Computed values

Calculations on the gas-phase ligand exchange SiH(N(CH3)2)3 + GeH4 → SiH2(N(CH3)2)2 + GeH3N(CH3)2 with ωB97M-V//ωB97X-D3(BJ) (remark: not checked against measurements) yield an activation enthalpy at 298 K (from separated reactants, singlet path) of 136.1 kJ/mol.

Calculations on an As vacancy near the interface of pseudomorphic Al0.25Ga0.75As on GaAs(001) (9.2 Å into the GaAs from interface 1, at a site bonded to 4 Ga, Fermi level at the VBM of GaAs, against grey As) with r²SCAN (remark: one site in one model; the defect moves or rebonds away from this site; not converged with the cell's size; not checked against measurements) yield a formation energy (charge -2) of 4.90 eV and a formation energy (charge -3) of 5.40 eV.

Calculations on a Zn atom (bonded to 4 O; 3.96 Å from the defect) at an O vacancy holding two H (charge 0; as two H on metals; the missing O was bonded to 2 Ga and 1 Zn; nearest metals Zn at 1.7 Å, Ga at 1.9 Å, Ga at 2.1 Å, Ga at 3.1 Å and Zn at 3.3 Å) in amorphous In-Ga-Zn oxide (In:Ga:Zn = 1:2:1) with r²SCAN (remark: such values missed their lab check; a learned potential made the glass) yield a quadrupole coupling C_Q of ⁶⁷Zn of 31.9 MHz and a field-gradient asymmetry η of 0.26.

Calculations on an In atom (bonded to 6 O; 2.52 Å from the defect) at interstitial H (charge -1; as a hydroxyl; nearest metals Zn at 2.4 Å, Zn at 2.4 Å, Zn at 2.5 Å, In at 2.5 Å and In at 3.1 Å) in amorphous InZnO_x (In/Zn = 5/1) with r²SCAN (remark: such values missed their lab check, which had only other elements; a learned potential made the glass; metals trap two of the electrons, and in HSE06 such forms are almost never as stable as charge +1; includes a lasting rearrangement of the glass) yield a quadrupole coupling C_Q of ¹¹⁵In of -151 MHz and a field-gradient asymmetry η of 0.51.

With HSE, we obtain for the As–C complex (As_Si–C_i) in 4H-silicon carbide (in its lowest form at each charge) (remark: not checked against measurements) a transition level above the valence band top at a hydrostatic volume change of -1.5% (0/-1) of 2.153 eV, a transition level above the valence band top at a hydrostatic volume change of +1.5% (0/-1) of 2.129 eV, a transition level above the valence band top at -2% biaxial strain in the (001) plane (0/-1) of 2.043 eV, a transition level above the valence band top at +2% biaxial strain in the (001) plane (0/-1) of 2.021 eV, a transition level above the valence band top at -1% strain under uniaxial stress along [100] in the most favourable orientation (0/-1) of 2.051 eV and a transition level above the valence band top at +1% strain under uniaxial stress along [100] in the most favourable orientation (0/-1) of 2.092 eV.

With r2SCAN on HSE06 geometries, we obtain for the Ga–P complex (Ga_Si–P_Si) in α-quartz silica (space group P3_221) (charge +1, spin 1/2, about C1 symmetry, nucleus: Si with 4 O at 1.59 to 1.69 Å, 1.69 Å from the atom with the most spin) (remark: HSE06, which gave the structure, may spread the hole too far; the isotropic part lacks core polarization) an isotropic ²⁹Si hyperfine coupling a of 28.7 MHz and an axial ²⁹Si hyperfine coupling b (A∥ = a + 2b) of -0.39 MHz.

Calculations on substitutional magnesium (Mg_Ga) near the interface in an amorphous HfO2-on-InGa3Zn2O8 stack, both layers amorphous (2.9 Å into the amorphous InGa3Zn2O8 from interface 1) with HSE (remark: one site in one model; involves a charge at which the stack's own anions bond to each other; this method missed its lab check) yield a transition level above valence band of amorphous InGa3Zn2O8 (+1/0) of 1.44 eV.

With r²SCAN, we obtain for diffusion of the pair of substitutional Sn and a vacancy on Al sites along the (211) twin boundary in θ-CuAl2 (remark: not checked against measurements; a lower path may exist) a migration barrier (along [01-1]) of 1.07 eV, a migration barrier (in the plane, perpendicular to [01-1]) of 1.07 eV, a migration barrier in the easiest direction minus the bulk's of 0.28 eV and a migration barrier in the easiest direction minus the bulk's, plus the segregation energy of -0.50 eV.

With rev-vdW-DF2, we obtain for an ordered monolayer of the amine C8H19N (R-NH2 → RNH2*, R = octyl) on uncoated RuO2(110) substrate (3.4 molecules per nm², 2 per cell) (remark: r2SCAN+rVV10's magnetism here may be an artefact; without spin, though the layer may be magnetic) a number of gauche bonds in the tails of 0 per cell, a mean number of bonds to the surface of 1 per molecule and a mean bond length from the molecule's N to the surface's Ru of 2.18 Å.

Calculations on an S atom (in SH; bonded to H, and to Sn of the surface; accepting 2 H bonds from O, donating an H bond to O) of the adsorbed product of the step OH* + H2S → SH* + H2O on hydroxylated rutile SnO2(110) with 4.7 terminal and 4.7 bridging OH per nm² (coverage 0.78 per nm²) with PBEsol ΔSCF on r2SCAN+rVV10 geometries (remark: its lab check passed, but had no case like this; the product may have lower forms) yield a core-level S 2p3/2 binding energy (from the vacuum level of the adsorbate-free surface, calibrated to one measured line) of 167.32 eV.

Calculations on the decomposition of surface-bound MoI4 to surface-bound MoI3 and I on Mo(110) with 10.7 coadsorbed Si atoms per nm² (1.12 nm² cell) with rev-vdW-DF2 yield a Mo-I distance in the transition state (breaking bond) of 3.44 Å, a magnitude of the transition state's imaginary frequency (rigid slab) of 41 cm-1, a net Bader charge on the adsorbate in the transition state of -0.59 e and a zero-point correction to the forward barrier of -0.01 eV.

With r2SCAN ΔSCF on r2SCAN+rVV10 geometries, we obtain for a surface In atom (bonded to 5 O, and to Cl of the adsorbate; 0.9 Å below the adsorbate-free surface's top heavy atom; one of 2 alike) beside reacted TiCl4 (split into Cl3Ti (on In and O) and Cl (on In)) on In2O3(111) (bixbyite, clean surface) (coverage 0.56 per nm²) (remark: its lab check passed, but had no case like this; its calibration, in a metal, may not carry over; other products may be lower) a core-level In 3d5/2 binding energy (from the vacuum level of the adsorbate-free surface, calibrated to one measured line) of 449.69 eV.

Calculations on the reaction Mo(PF3)6* → Mo(PF3)5* + PF3* on Si-terminated tetragonal MoSi2(112) precovered with 2.4 H per nm² (1.65 nm² cell) with rev-vdW-DF2 (remark: this method missed its lab check on clean surfaces' barriers) yield an activation barrier from the adsorbed reactant of 1.28 eV, an energy of the transition state relative to the gas-phase reactant of 0.73 eV and an energy of the transition state less that on the clean surface, both relative to the gas of -0.10 eV.

Calculations on the aqueous cleavage of the Ga-O bond of Ga(OH)2(H2O)-OZn(OH)(H2O)2 (a cluster model of an oxide of In, Ga, Zn or Sn, such as IGZO or ITO) by OH⁻ (3 further explicit waters, etchant at 1 mol/L, hydrolysis) with LC-ωPBE-D3(BJ)/SMD//B3LYP-D4 (remark: this method missed its lab check; the metal has fewer neighbors than in many solids, so may react far more easily than its film; the metal may hold too few waters; ωB97M-V's barriers on metals are below measured ones; forms with a further bridge, which can be much lower, were left out) yield a Gibbs energy barrier at 25 °C (largest rise from the reactants or any minimum reached first) of 28.5 kJ/mol and a log10 of the Eyring rate per bond in s⁻¹ (25 °C, 1 mol/L of etchant) of 7.8.

Calculations on the removal of one surface atom as H2O(g) on (0001) surface of hexagonal La2O3, initially bare, after adsorbing 1.7 HCl per square nanometre (1.20 nm² cell) with r2SCAN+rVV10 (remark: not checked against measurements; an upper bound) yield a removal energy (at the easiest site found, with any ligands taken from the surface) of 1.51 eV.

Calculations on the aqueous cleavage of the Zn-O bond of Zn(OH)(H2O)2-OZn(OH)(H2O)2 (a cluster model of an oxide of In, Ga, Zn or Sn, such as IGZO or ITO) by Cl⁻ (3 further explicit waters, etchant at 1 mol/L, a path on which the metal first binds the new group) with ωB97M-V/SMD//B3LYP-D4 (remark: this method missed its lab check; includes the metal's uptake of water; the metal may hold too few waters; forms with a further bridge, which can be much lower, were left out) yield an electronic energy of the intermediate relative to the separated reactants (with the bond whole and a new group other than water on the metal) of -109.0 kJ/mol.

With GGA-PBEsol, we obtain for a random distribution of F on the Si sublattice of nickel disilicide (space group Fm-3m) (5.8 per 100 lattice sites, or 9% of the Si sites) (remark: many defects may have changed form on relaxing; not fully relaxed) a density of 4.78 g/cm³ and a volume change from the perfect crystal with as many sites (uncertain by 0.5 points or more) of 0.5 %.

Calculations on antipolar orthorhombic (Pbca) HfO2 with La on 9.38% of the cation sites and P on 9.38% of the cation sites (stress-free, one quasi-random Hf26La3P3O64 cell) with r2SCAN+rVV10 (remark: not checked against measurements) yield an energy relative to the monoclinic phase of 65.7 meV per formula unit.

Calculations on Sc at the coincidence interface of Mo(110) with TiN(001) (one solute atom per 0.84 nm², matched at 12:10 surface cells, rotated by 26.2°, TiN strained by -1.9% and -4.1%) with GGA-PBEsol (remark: not checked against measurements; an idealized interface, with no sites tried inside the TiN) yield a segregation energy from a substitutional site in bulk Mo (negative if bound) (most stable site) of -0.79 eV.

With GGA-PBEsol, we obtain for the band of the bend of OH bonded to Ga (the higher in wavenumber of 2 such; 2 modes per cell) at the reacting site after the step O-H* + MoO2Cl2 → O-MoO2Cl* + HCl on GaAs(110) passivated with one OH group on every outermost Ga and one H atom on every outermost As (1.4 nm² cell) (remark: the product may have lower forms) a harmonic wavenumber (intensity-weighted mean) of 994 cm-1.

Calculations on an O atom (of a hydroxyl; neighbours Zn at 1.93 Å (which has 4 O), Zn at 1.97 Å (3 O); H at 0.971 Å; 0.97 Å from the defect) at interstitial H (charge -1; as a hydroxyl; nearest metals Zn at 2.4 Å, Zn at 2.5 Å, Zn at 2.6 Å, Zn at 2.6 Å and Ga at 3.2 Å) in amorphous Ga-Zn oxide (Ga:Zn = 1:2) with r2SCAN ΔSCF (remark: a learned potential made the glass; metals trap two of the electrons, and in HSE06 such forms are almost never as stable as charge +1; includes a lasting rearrangement of the glass; without the cell's charged background, about 0.2 eV higher per unit of positive charge) yield a core-level O 1s binding-energy shift (relative to its element's mean in the defect-free film) of 0.86 eV.

Calculations on one Kr atom in amorphous GeS2 (at one cell's bottleneck, centred 2.32 Å from the nearest atom of the undisturbed glass, closest contact Kr to S 3.10 Å) with r2SCAN on r2SCAN+rVV10 geometries (remark: not checked against measurements; a learned potential made the glass) yield a barrier to permeation (highest point of the easiest path through the glass, relative to the free gas) of 0.95 eV and a barrier to diffusion (highest point of the easiest path through the glass, relative to the lowest site) of 1.06 eV.

Calculations on an F atom (in F5W; bonded to W) of the adsorbed product of the step O-H* + WF6 → O-WF5* + HF on hydroxylated β-Ga2O3(010) (5.8 terminal OH/nm², 5.8 bridging OH/nm²) (coverage 0.73 per nm²) with PBEsol ΔSCF on r2SCAN+rVV10 geometries (remark: its lab check passed, but had no case like this; the product may have lower forms; less sure, as electrons probably drifted into a level that the hole pulls down) yield a core-level F 1s binding energy (from the vacuum level of the adsorbate-free surface, calibrated to one measured line) of 690.01 eV.

With PBEsol ΔSCF on r2SCAN+rVV10 geometries, we obtain for a C atom (in C5H5Mg; bonded to H, 2 C and Mg; one of 5 alike) of the adsorbed product of the step O-H* + MgCp2 → O-Mg(C5H5)* + CpH on hydroxylated w-ZnO(10-10), 3.0 OH_t + 3.0 OH_b + 3.0 H2O per nm² (coverage 0.75 per nm²) (remark: its lab check passed, but had no case like this; the product may have lower forms) a core-level C 1s binding energy (from the vacuum level of the adsorbate-free surface, calibrated to one measured line) of 288.31 eV.

With HSE06 ΔSCF on r2SCAN+rVV10 geometries, we obtain for an O atom (bonded to 2 H, and to Hf of the surface; donating an H bond to O) of intact adsorbed H2O on monoclinic HfO2(001) after fluorination, with 7.6 F atoms/nm² in bridge sites (coverage 0.95 per nm²) (remark: its lab check passed, but had no case like this; one of several forms of this termination; the surface is metastable, as it has a lower form) a core-level O 1s binding energy (from the vacuum level of the adsorbate-free surface, calibrated to one measured line) of 540.09 eV and a core-level O 1s binding-energy shift (relative to the substrate's own line) of 3.61 eV.

With r2SCAN+rVV10, we obtain for P42/nmc tetragonal ZrO2 containing 3.12% silicon and 3.12% cerium on the metal sites (stress-free, one quasi-random Zr30SiCeO64 cell) an effective coordination number of O of 3.2 and a mean bond length of O of 2.125 Å.

With harmonic transition-state theory on optB88-vdW//rev-vdW-DF2, we obtain for the surface reaction NH3* + F* → NH2* + HF* on the Si-terminated Mo5Si3(110) surface (remark: the same calculation in rev-vdW-DF2 missed its lab check on barriers) a log10 of the backward rate constant in s⁻¹ (300 °C, per site at unit coverages) of 7.0.

Calculations on a regular Sn-Al bond with added F near the interface of amorphous Al2O3 on SnO(001) (0.7 Å into the SnO from interface 1) with HISS (remark: one site in one model; the passivant doesn't stay bonded at the defect; not checked against measurements) yield a binding energy (positive if bound) relative to a free F atom (Fermi level at the VBM of SnO) of 4.08 eV, a binding energy (positive if bound) relative to a free F atom (Fermi level at mid-gap of SnO) of 4.28 eV and a binding energy (positive if bound) relative to a free F atom (Fermi level at the CBM of SnO) of 4.48 eV.

Calculations on an O atom (bonded to 2 Ga and 2 Zn; 2.21 Å from the defect) at an O vacancy (charge +2; the missing O was bonded to 2 Ga and 2 Zn; nearest metals Ga at 2.1 Å, Ga at 2.3 Å, Zn at 2.4 Å, Zn at 2.7 Å and Ga at 3.6 Å) in amorphous GaZnO_x (Ga/Zn = 2/1) with HSE06 on r2SCAN geometries (remark: such values missed their lab check; a learned potential made the glass) yield a quadrupole coupling C_Q of ¹⁷O of -3.84 MHz.

Calculations on interstitial Ag in anatase TiO2 (space group I41/amd) (in the lowest form on its migration path) with GGA-PBEsol (remark: the supercell may bias an open shell's anisotropy; not checked against measurements) yield a lowest principal value of the elastic dipole (positive if it expands the crystal) (charge +2, Fermi level at the valence band top) of 10.8 eV, a middle principal value of the elastic dipole (positive if it expands the crystal) (charge +2, Fermi level at the valence band top) of 16.0 eV and a highest principal value of the elastic dipole (positive if it expands the crystal) (charge +2, Fermi level at the valence band top) of 16.0 eV.

With rev-vdW-DF2, we obtain for HCOOH(a) → HCO(a) + OH(a) on oxygen-precovered ruthenium (0001) at 5.9 O nm⁻² (1.02 nm² cell) (remark: this method missed its lab check on clean surfaces' barriers; the barrier may be too high, as the path starts above the reactants' lowest state; any barrier to entering the layer is left out) an energy of the transition state relative to the gas-phase reactant of -0.16 eV.

Calculations on the intermediate in the aqueous oxidation of the Si-Sn bond of SiH3-SnH3 (a cluster model of SiGeSn) by peracetic acid (3 further explicit waters, etchant at 1 mol/L, multistep oxidation; at this point: adduct) with B3LYP-D4/C-PCM yield a Si-Sn distance (bond to the leaving group) of 3.107 Å, a Si-O distance (new bond) of 1.777 Å and an angle between the new bond and the bond to the leaving group of 165 degrees.